Computed values

Task: estimate the ωB97X-D3(BJ) result for gaseous HfCl3(Me-amd)⁺ (doublet, cation of: trichloro(N,N'-dimethylacetamidinato)hafnium).
Answer: smallest Cl-Hf-N angle 88 degrees, largest Cl-Hf-N angle 144 degrees and N-Hf-N angle 55 degrees